Q: What does r²SCAN+rVV10 on rev-vdW-DF2 geometries give for an ordered monolayer of the phosphonic acid C12H27O3P (R-PO(OH)2 → RPO3H* + ½ H2, R = dodecyl) on bare Ag(111) (3.97 molecules per nm², 2 per cell) (remark: not checked against measurements)?
A: The reaction energy per molecule relative to the uncoated surface and gas-phase molecules (negative = favorable) is -2.31 eV and the surface work function prior to functionalisation is 4.56 eV.

Task: estimate the PBE0-D3(BJ)//ωB97X-D3(BJ) result for gaseous IrCl(NH2) (name: amidochloroiridium) (remark: not checked against measurements).
Answer: anion vertical electron detachment energy (VEDE) 2.34 eV

Task: estimate the r²SCAN+rVV10 result for the reaction MoOCl4 → MoOCl3* + Cl* on amorphous WO3 with 4.1 OH per nm² (a model of tungsten's native oxide) (1.46 nm² cell) (remark: one patch of a glass that a learned potential made).
Answer: atoms-in-molecules (AIM) charge of the reacting W atom at the transition state 3.03 e, atoms-in-molecules (AIM) charge of the reacting O atom at the transition state -1.02 e, atoms-in-molecules (AIM) charge of the reacting Mo atom at the transition state 2.51 e and atoms-in-molecules (AIM) charge of the reacting Cl atom at the transition state -0.57 e

Task: estimate the ωB97M-V//ωB97X-D3(BJ) result for the gas-phase dissociation SnH(vinyl)⁺ (rearranged) → Sn(vinyl) + H⁺ (remark: not checked against measurements).
Answer: dissociation energy at 0 K 9.48 eV

Task: estimate the PBEsol result for the (750) surface of Mo (Im-3m) (unreconstructed, vicinal to (110)) (remark: not checked against measurements).
Answer: work function Φ 4.43 eV
In experiments on Mo (Im-3m), the work function is 4.6 eV (approximate value).

Task: estimate the r2SCAN result for a Ga atom (bonded to 4 O; 3.00 Å from the defect) at interstitial H (charge -1; as H on metal; nearest metals Zn at 1.6 Å, In at 2.1 Å, Ga at 2.3 Å, Ga at 2.9 Å and Ga at 3.0 Å) in InGaZnO4 quenched into the amorphous state at 270 K ps⁻¹ (remark: such values missed their lab check; a learned potential made the glass; usually not the lowest form at this charge).
Answer: quadrupole interaction constant C_Q of the ⁷¹Ga nucleus -21.3 MHz and quadrupolar asymmetry 0.55

Task: estimate the r²SCAN-D4//ωB97X-D3(BJ) result for the gas-phase dissociative electron attachment e⁻ + SiCpF2 → SiF2 + Cp⁻ (remark: not checked against measurements).
Answer: 0 K thermochemical limit for the reaction -0.49 eV

Q: What does optB88-vdW//rev-vdW-DF2 give for tetragonal Mo5Si3 (I4/mcm)?
A: The ΔfH at T = 298 K within the harmonic approximation is -0.302 eV per atom.